Calculated properties

Within r2SCAN on r2SCAN+rVV10 geometries, a freestanding (001)-oriented HfO2 thin film 6 cation layers thick, cut from the ferroelectric orthorhombic Pca2_1 phase (polar axis [001], 1×2 slab with 2 OH⁻ added to the positively poled face and 2 H⁺ to the negatively poled face, 2 Hf replaced by Dy and 1 O removed per 52 Å² cell, Dy in the outermost cation layer of the positively poled face) (remark: not checked against measurements; includes a lasting rearrangement of the host) is found to have a solution energy (taking up bixbyite Dy2O3 and giving off monoclinic HfO2) of -0.296 eV per Dy.